| Formula | Space group | Theory | Result |
|---|---|---|---|
| U₃SrCs₄O₁₂ | Im-3m | r2SCAN shifted to the HSE06 gap + SOC | lowest photon energy with direct absorption coefficient α_dir ≥ 10 μm⁻¹ 3.89 eV; α at 589 nm (direct transitions only) 0.00 per μm; ideal solar cell efficiency for a 0.5 μm thick absorber with direct absorption only 1.9 % |
| MoMgRa₂O₆ | Fm-3m | r2SCAN shifted to the HSE06 gap | lowest photon energy with direct absorption coefficient α_dir ≥ 10 μm⁻¹ 3.99 eV; α at 589 nm (direct transitions only) 0.00 per μm; ideal solar cell efficiency for a 0.5 μm thick absorber with direct absorption only 0.5 % |
| N₂H₈NaInF₆ | Fm-3m | r2SCAN shifted to the HSE06 gap | lowest photon energy with direct absorption coefficient α_dir ≥ 10 μm⁻¹ 8.22 eV; α at 589 nm (direct transitions only) 0.00 per μm; ideal solar cell efficiency for a 0.5 μm thick absorber with direct absorption only 0.0 % |
| Na6CoBr6Cl2 | R-3m | r2SCAN+U+rVV10 shifted to the HSE06 gap | lowest photon energy with direct absorption coefficient α_dir ≥ 10 μm⁻¹ 4.97 eV; α at 589 nm (direct transitions only) 0.00 per μm; ideal solar cell efficiency for a 0.5 μm thick absorber with direct absorption only 0.0 % |
| CsRb2TcCl8 | P2/m | r2SCAN+rVV10 shifted to the HSE06 gap | lowest photon energy with direct absorption coefficient α_dir ≥ 10 μm⁻¹ 1.81 eV; ideal solar cell efficiency for a 0.5 μm thick absorber with direct absorption only 26.1 % |
| cubic SrCsCl₃ | Pm-3m | r2SCAN+rVV10 shifted to the HSE06 gap | lowest photon energy with direct absorption coefficient α_dir ≥ 10 μm⁻¹ 7.45 eV; α at 589 nm (direct transitions only) 0.00 per μm; ideal solar cell efficiency for a 0.5 μm thick absorber with direct absorption only 0.0 % |
| HfMg₂O₄ | Fd-3m | r2SCAN shifted to the HSE06 gap | lowest photon energy with direct absorption coefficient α_dir ≥ 10 μm⁻¹ 7.25 eV; α at 589 nm (direct transitions only) 0.00 per μm; ideal solar cell efficiency for a 0.5 μm thick absorber with direct absorption only 0.0 % |
| TiUF₆ | Immm | r2SCAN+U shifted to the HSE06 gap | lowest photon energy with direct absorption coefficient α_dir ≥ 10 μm⁻¹ 1.71 eV; ideal solar cell efficiency for a 0.5 μm thick absorber with direct absorption only 14.9 % |
| LuKFr₂Cl₆ | Fm-3m | r2SCAN+rVV10 shifted to the HSE06 gap | lowest photon energy with direct absorption coefficient α_dir ≥ 10 μm⁻¹ 6.93 eV; α at 589 nm (direct transitions only) 0.00 per μm; ideal solar cell efficiency for a 0.5 μm thick absorber with direct absorption only 0.0 % |
| VLi₆O₅Cl | F-43m | r2SCAN shifted to the HSE06 gap | lowest photon energy with direct absorption coefficient α_dir ≥ 10 μm⁻¹ 5.20 eV; α at 589 nm (direct transitions only) 0.00 per μm; ideal solar cell efficiency for a 0.5 μm thick absorber with direct absorption only 0.0 % |
| KRa2IO6 | Fm-3m | r2SCAN shifted to the HSE06 gap | lowest photon energy with direct absorption coefficient α_dir ≥ 10 μm⁻¹ 6.18 eV; α at 589 nm (direct transitions only) 0.00 per μm; ideal solar cell efficiency for a 0.5 μm thick absorber with direct absorption only 0.0 % |
| ScTl₃F₆ | Fm-3m | r2SCAN shifted to the HSE06 gap | lowest photon energy with direct absorption coefficient α_dir ≥ 10 μm⁻¹ 4.42 eV; α at 589 nm (direct transitions only) 0.00 per μm; ideal solar cell efficiency for a 0.5 μm thick absorber with direct absorption only 0.0 % |
| HfPdSr₂O₆ | Fm-3m | r2SCAN shifted to the HSE06 gap | lowest photon energy with direct absorption coefficient α_dir ≥ 10 μm⁻¹ 3.96 eV; α at 589 nm (direct transitions only) 0.00 per μm; ideal solar cell efficiency for a 0.5 μm thick absorber with direct absorption only 1.7 % |
| BaSb | P-6m2 | r2SCAN+rVV10 shifted to the HSE06 gap | lowest photon energy with direct absorption coefficient α_dir ≥ 10 μm⁻¹ 1.68 eV; ideal solar cell efficiency for a 0.5 μm thick absorber with direct absorption only 8.7 % |
| cubic perovskite CoCaH₃ | - | r2SCAN shifted to the HSE06 gap | lowest photon energy with direct absorption coefficient α_dir ≥ 10 μm⁻¹ 4.35 eV; α at 589 nm (direct transitions only) 0.00 per μm; ideal solar cell efficiency for a 0.5 μm thick absorber with direct absorption only 0.4 % |
| FeAt2 | Ibam | r2SCAN+rVV10 shifted to the HSE06 gap | lowest photon energy with direct absorption coefficient α_dir ≥ 10 μm⁻¹ 1.99 eV; ideal solar cell efficiency for a 0.5 μm thick absorber with direct absorption only 24.9 % |
| CuBiSrS₃ | Cmcm | r2SCAN shifted to the HSE06 gap + SOC | lowest photon energy with direct absorption coefficient α_dir ≥ 10 μm⁻¹ 2.23 eV; α at 589 nm (direct transitions only) 5.3 per μm |
| Sr6ZnTc2O12 | C2/m | r2SCAN shifted to the HSE06 gap | lowest photon energy with direct absorption coefficient α_dir ≥ 10 μm⁻¹ 1.70 eV; ideal solar cell efficiency for a 0.5 μm thick absorber with direct absorption only 25.2 % |
| MnZnK₂F₆ | Fm-3m | r2SCAN+U shifted to the HSE06 gap | lowest photon energy with direct absorption coefficient α_dir ≥ 10 μm⁻¹ 7.11 eV; α at 589 nm (direct transitions only) 0.00 per μm; ideal solar cell efficiency for a 0.5 μm thick absorber with direct absorption only 0.0 % |
| rock-salt LiBr | Fm-3m | r2SCAN shifted to the HSE06 gap | lowest photon energy with direct absorption coefficient α_dir ≥ 10 μm⁻¹ 6.89 eV; α at 589 nm (direct transitions only) 0.00 per μm; ideal solar cell efficiency for a 0.5 μm thick absorber with direct absorption only 0.0 % |
| cubic TaBiBa₂O₆ | Fm-3m | r2SCAN shifted to the HSE06 gap + SOC | lowest photon energy with direct absorption coefficient α_dir ≥ 10 μm⁻¹ 3.61 eV; α at 589 nm (direct transitions only) 0.00 per μm; ideal solar cell efficiency for a 0.5 μm thick absorber with direct absorption only 4.0 % |
| Cs2CdZnF6 | Fm-3m | r2SCAN shifted to the HSE06 gap | lowest photon energy with direct absorption coefficient α_dir ≥ 10 μm⁻¹ 7.43 eV; α at 589 nm (direct transitions only) 0.00 per μm; ideal solar cell efficiency for a 0.5 μm thick absorber with direct absorption only 0.0 % |
| AcAu3Sc4O12 | Im-3 | r2SCAN shifted to the HSE06 gap | lowest photon energy with direct absorption coefficient α_dir ≥ 10 μm⁻¹ 3.89 eV; α at 589 nm (direct transitions only) 0.00 per μm; ideal solar cell efficiency for a 0.5 μm thick absorber with direct absorption only 1.0 % |
| Li₂O | Fm-3m | r2SCAN shifted to the HSE06 gap | lowest photon energy with direct absorption coefficient α_dir ≥ 10 μm⁻¹ 7.48 eV; α at 589 nm (direct transitions only) 0.00 per μm; ideal solar cell efficiency for a 0.5 μm thick absorber with direct absorption only 0.0 % |